DFT results

MgBeC [P4/nmm, no. 129] by r2SCAN+rVV10 -> density 2.78 g/cm³, energy above competing phases 169 meV/atom, cohesive energy 4.45 eV/atom
CuNbSe<sub>2</sub> [Pnnm, no. 58] by r2SCAN+rVV10 -> density 7.04 g/cm³, energy above competing phases 46 meV/atom, cohesive energy 4.78 eV/atom